Computed values

the reaction dmpd* + O* → CH3C(CH)CHC(CH2)CH3* + OH* on Ru(0001), dmpd: 2,4-dimethylpentadienyl | rev-vdW-DF2 (remark: not checked against measurements) | reaction energy (each species adsorbed separately) 0.29 eV
adsorbed Au cluster of size n = 3 on Cu(100), lowest form found, unreacted with the surface | r2SCAN+rVV10 (remark: this method missed its lab check) | binding energy per atom against isolated adatoms (positive if bound) 0.12 eV | energy to detach one atom as an isolated adatom 0.23 eV | energy per atom relative to the bulk metal -0.08 eV | binding energy per atom against free atoms (positive if bound) 3.90 eV
amorphous oxide of In and Ga in the atomic ratio 2:1, O atom (bonded to 3 In and 1 Ga at 1.83 to 2.45 Å), defect-free, quenched sample 1 | DFT (r2SCAN) (remark: such values missed their lab check; a learned potential made the glass) | quadrupole coupling C_Q of ¹⁷O 3.04 MHz | field-gradient asymmetry η 0.68
Co(CO)(NO)⁻ formation through loss of neutral CO in DEA to gaseous Co(CO)$_2$(NO) | PBE0-D3(BJ)//ωB97X-D3(BJ) (remark: not checked against measurements) | thermochemical threshold energy at 0 K -0.09 eV
interstitial Al in amorphous SiO$_2$, charge 0, mean over cells' lowest sites | HSE06 on r2SCAN geometries (remark: not checked against measurements; a learned potential made the glass) | solution energy (against a free Al atom) -1.76 eV
amorphous Al2O3 with 7.2 OH per nm², reaction O-H* + Hf(NMe2)4 → O-Hf(NMe2)3* + HNMe2 (Hf(NMe2)4 = tetrakis(dimethylamido)hafnium) at a full inhibitor layer of ethanol (bound by EtOH + OH* → C2H5O* + H2O; 5.4 per nm²), 1.11 nm² cell | rev-vdW-DF2//r2SCAN+rVV10 (remark: not checked against measurements; a surface atom is drawn up, over an unknown barrier; from a constrained structure, not a true saddle; one patch of a glass that a learned potential made; the slab has a lower form; the top may be a constrained point on the way into the layer) | transition-state energy (relative to the separated reactants) 0.75 eV
V_O + S near the interface of a-HfO$_2$ on a-InGa$_3$Zn$_2$O$_8$, 0.7 Å into the amorphous InGa3Zn2O8 from interface 1 | DFT (r2SCAN) (remark: one site in one model; a metastable level in HSE06; the glass itself may hold the carrier; includes a wider rearrangement of the stack; its depth differs with its charge; the same calculation in HSE06 missed its lab check) | transition level above valence band of amorphous InGa3Zn2O8 (+4/+3) 1.51 eV | transition level above valence band of amorphous InGa3Zn2O8 (+3/+2) 1.40 eV
Si(100) (2×1) reconstructed surface with every dimer atom capped by one H, full inhibitor layer of 3-hexyne (bound by hexyne + H* → C6H11*), 1.18 nm² cell, 3.4 molecules per nm² | r2SCAN+rVV10 (remark: this method missed its lab check on layers' densities and losses; this layer may not form) | mean reaction energy per molecule -2.11 eV | reaction energy of putting back the most weakly held molecule -2.05 eV
unsupported (001) nanosheet comprising 6 cationic layers of orthorhombic Pca21-HfO$_2$, polar axis c, 1×2 cell, with 2 × (OH⁻ added on the positive face and H⁺ added on the negative face), doped with 1 N for O and 1 F for O per 52 Å² cell, dopants in the outermost cation layer at the polarization's negative face | LDA on r2SCAN+rVV10 geometries (remark: the same calculation in r2SCAN+rVV10 missed its lab check) | segregation energy from the film's middle (negative if favorable) -1.642 eV per N
amorphous Si$_3$N$_4$, surface groups: 4.3 NH$_2$/nm² + 4.3 NH/nm², reaction N-H* + Hf(NEtMe)4 → N-Hf(NEtMe)3* + HNEtMe (Hf(NEtMe)4 = tetrakis(ethylmethylamido)hafnium), 2.33 nm² cell, gas at 10 Pa | transition-state theory on rev-vdW-DF2//r2SCAN+rVV10 (remark: this method missed its lab check on sticking probabilities; its edge-sharing tetrahedra may be unusually reactive; one patch of a glass that a learned potential made; the slab has a lower form) | Arrhenius activation energy of the reaction from the adsorbed state (250 °C) 0.32 eV | log10 of the rate constant of the reaction from the adsorbed state in s⁻¹ (250 °C) 9.4 | log10 of the reverse rate constant in s⁻¹ (250 °C) 9.7 | log10 of the reaction probability per collision (250 °C) -3.5
the gas-phase reaction [Y(SH)3]2 → 2 Y(SH)3 | r2SCAN-D4//PBE0-D3(BJ) (remark: not checked against measurements) | dissociation enthalpy at 298 K 260.3 kJ/mol
B-niobium pentoxide, W$_{\mathrm{Nb}}$ | hybrid DFT (HSE06) (remark: spin-orbit coupling matters here, and is left out; less sure for a partly filled d or f shell; a lower state may be missing; the host's gap is unsure) | transition level above valence band (+1/0) 3.62 eV | transition level below conduction band (+1/0) 0.55 eV
near-interface Si dangling bond with three C back-bonds at SiO$_2$ on both polar faces of 4H-SiC, in model 3, 0.6 Å into the 4H-SiC from interface 1, the Si face, (0001), of 4H-SiC against SiO2, total charge 0, reaction: Si• + H2 → Si-H + H | HSE06 + transition-state theory with a kT/h prefactor (remark: one path at one site in one model; the released atom ends up bonded, not free; this method missed its lab check) | log10 of the zero-point-corrected reverse rate per second (at 125 °C) -12.9 | log10 of the zero-point-corrected reverse rate per second (at 400 °C) -2.1
(Ta_MoV_Te) pair in suspended monolayer 2H-MoTe$_2$ | r2SCAN+rVV10 (remark: such values missed their lab check) | transition level above valence band (0/-1) 0.42 eV | transition level below conduction band (0/-1) 0.76 eV | transition level relative to the vacuum level (0/-1) -4.66 eV | transition level above valence band (-1/-2) 1.68 eV | transition level below conduction band (-1/-2) -0.50 eV | transition level relative to the vacuum level (-1/-2) -3.40 eV
gas-phase reaction MoOCl4 + H2 → Mo(O)HCl3 + HCl | transition-state theory on CCSD(T)//PBE0-D3(BJ) (remark: not checked against measurements) | log10 of the rate per molecule in s⁻¹ under 100 Pa of the co-reactant (200 °C) -10.5 | log10 of the rate per molecule in s⁻¹ under 100 Pa of the co-reactant (300 °C) -7.9 | log10 of the rate per molecule in s⁻¹ under 100 Pa of the co-reactant (400 °C) -6.1
gas-phase reaction Zn(C2H5)(dmap) → Zn(C2H5)(CH3) + CH3N(CH3)CH2CHO, dmap: 1-dimethylamino-2-propoxide | r2SCAN+rVV10//PBE0-D3(BJ) (remark: the same calculation in ωB97M-V missed its lab check on main-group barriers) | activation enthalpy at 298 K (one step) 182.2 kJ/mol